Computed values

- LaBiSb (Cmce): r²SCAN+rVV10 shear modulus 28 GPa, Young's modulus 73 GPa
- AlSiCN (Pca21): DFT (r2SCAN) shear modulus 160 GPa, Young's modulus 385 GPa
- ErBi$_2$O$_4$I (P4/mmm): r²SCAN+rVV10 shear modulus 46 GPa, Young's modulus 116 GPa
- Gd-Nb-Ru compound GdNbRu$_2$ (P4/mmm): DFT (r2SCAN) shear modulus 61 GPa, Young's modulus 164 GPa
- strontium yttrium copper sulfide SrYCuS$_3$ (Pnma): r²SCAN+rVV10 shear modulus 35 GPa, Young's modulus 89 GPa
- CaCrP$_2$O$_7$ (P$\bar{1}$): r²SCAN+U shear modulus 37 GPa, Young's modulus 93 GPa
- Ba₃FeMoO₇ (#107): r²SCAN+U shear modulus 53 GPa, Young's modulus 136 GPa
- ScMg2Sn (I4/mmm): r²SCAN+rVV10 shear modulus 29 GPa, Young's modulus 75 GPa
- Rb$_2$Zn$_3$SiP$_4$ (Ibam): r²SCAN+rVV10 shear modulus 25 GPa, Young's modulus 63 GPa
- magnesium dititanate (MgTi$_2$O$_5$) (C2/c): DFT (r2SCAN) shear modulus 89 GPa, Young's modulus 229 GPa [lab value: MgTi2O5 (Cmcm): Young's modulus 250 GPa (298 K)]
- quicklime (CaO) (P6$_3$/mmc): r²SCAN+rVV10 shear modulus 35 GPa, Young's modulus 95 GPa [lab value: CaO (Fm-3m): Young's modulus 200 GPa (ceramic); CaO (rock salt, Fm-3m): shear modulus 81.12 GPa (298 K, Hill average of single-crystal constants, pulse ultrasonics)]
- α-ThSi2-type lanthanum digermanide: DFT (r2SCAN) shear modulus 18 GPa, Young's modulus 49 GPa
- Mg-Cu compound MgCu$_2$ (Cmcm): r²SCAN+rVV10 shear modulus 41 GPa, Young's modulus 107 GPa [lab value: MgCu2 (Fd-3m): shear modulus 36 GPa (Voigt average from measured stiffnesses)]
- silver zinc indium telluride AgZnInTe$_3$ (I$\bar{4}$2d): r²SCAN+rVV10 shear modulus 17 GPa, Young's modulus 45 GPa
- BiSnSbO6 (P312): DFT (r2SCAN) shear modulus 66 GPa, Young's modulus 172 GPa
- Dy3AlS6 (Cmc21): DFT (r2SCAN) shear modulus 34 GPa, Young's modulus 88 GPa